{"compound": "Ca3(AsO4)2 (001) surface", "space_group": "No. 14", "method": "DFT-r2SCAN", "surface energy [J/m2]": 0.67}
{"compound": "MgAg7", "space_group": "Fm-3m", "system": "(100) surface", "method": "DFT-r2SCAN", "surface energy [J/m2]": 1.00}
{"compound": "CdGeS2 (10-11) surface", "space_group": "No. 166", "method": "r2SCAN+rVV10", "surface energy [J/m2]": 0.49}
{"compound": "InSn (101) surface", "space_group": "No. 123", "method": "r2SCAN+rVV10", "remark": "perhaps lowered by a distortion", "surface energy [J/m2]": 0.47}
{"compound": "Be7SiN6 (101) surface", "space_group": "No. 115", "method": "DFT-r2SCAN", "remark": "may be polar", "surface energy [J/m2]": 2.08}
{"compound": "Li2MgGa (111) surface", "space_group": "No. 216", "method": "DFT-PBEsol", "surface energy [J/m2]": 0.77}
{"compound": "K3As4OBr2Cl4F7", "space_group": "P1", "system": "(-111) surface", "method": "DFT-r2SCAN", "surface energy [J/m2]": 0.12}
{"compound": "KCdAs (010) surface", "space_group": "No. 61", "method": "DFT-r2SCAN", "surface energy [J/m2]": 0.30}
{"compound": "PdZn", "space_group": "Cmmm", "system": "(311) surface", "method": "DFT-r2SCAN", "surface energy [J/m2]": 1.42}
{"compound": "PbU2O2", "space_group": "I4/mmm", "system": "(101) surface", "method": "DFT-r2SCAN", "surface energy [J/m2]": 0.98}
{"compound": "InGa3S4 (11-20) surface", "space_group": "No. 156", "method": "r2SCAN+rVV10", "surface energy [J/m2]": 0.88}
{"compound": "AgGeSbSe3 (110) surface", "space_group": "No. 9", "method": "DFT-r2SCAN", "surface energy [J/m2]": 0.33}
{"compound": "TlLaTeSe (111) surface", "space_group": "No. 216", "method": "r2SCAN+rVV10", "surface energy [J/m2]": 0.55}
{"compound": "SOF2 (100) surface", "space_group": "No. 4", "method": "r2SCAN+rVV10", "surface energy [J/m2]": 0.10}
{"compound": "Sr2Pb (11-23) surface", "space_group": "No. 194", "method": "DFT-r2SCAN", "surface energy [J/m2]": 0.60}
{"compound": "B2AsP", "space_group": "R3m", "system": "(01-15) surface", "method": "r2SCAN+rVV10", "remark": "may be polar", "surface energy [J/m2]": 2.19}